Computed values

According to r2SCAN+D3(BJ), C<sub>6</sub>H<sub>22</sub>Br<sub>4</sub>N<sub>2</sub>Sn (P-1, No. 2) (P = 3 GPa) has a lowest optical phonon frequency at Γ (imaginary shown as negative) of 41.28 cm⁻¹.
At the DFT-PBEsol level, Nb<sub>3</sub>Ru<sub>2</sub>Mo<sub>2</sub> (R-3m, No. 166) shows a lowest optical phonon frequency at Γ (imaginary shown as negative) of 128.1 cm⁻¹.
At the SevenNet-l3i5 (machine-learned potential) level, BaCeFe<sub>2</sub>O<sub>6</sub> (P4/mmm, No. 123) shows a lowest optical phonon frequency at Γ (imaginary shown as negative) of -115.7 cm⁻¹.
At the DFT-HSE06 level, CuGa<sub>2</sub>Te<sub>4</sub> (I-42m, No. 121) (initial structure Fmm2) shows a lowest optical phonon frequency at Γ (imaginary shown as negative) of 60.57 cm⁻¹.